Simulation summary

Formula; System; Method; Remark; Transition-state energy (relative to the separated reactants) [eV]; Shift of the transition-state energy by the inhibitor (inhibited less uninhibited surface, each at its best site) [eV]
amorphous SiO2 with 4.1×10¹⁴ OH/cm²; "reaction O-H* + HfCl4 → O-HfCl3* + HCl at a full inhibitor layer of bis(dimethylamino)dimethylsilane (bound by SiMe2(NMe2)2 + H* → SiC4H12N* + C2H7N; 2.1 per nm²), cell footprint 1.45 nm²"; r2SCAN+rVV10; "not checked against measurements; one patch of a glass that a learned potential made; the slab has a lower form; the top may be a constrained point on the way into the layer"; -0.57; 0.16